Calculations on NbI(ads) on NbSi2(10-12) with Si termination with rev-vdW-DF2 yield a d_min(Nb–Si), adsorbate Nb to surface Si of 2.55 Å, a shortest adsorbate-surface Nb-Nb bond length of 3.19 Å and a Nb–I bond length in the adsorbate of 2.67 Å.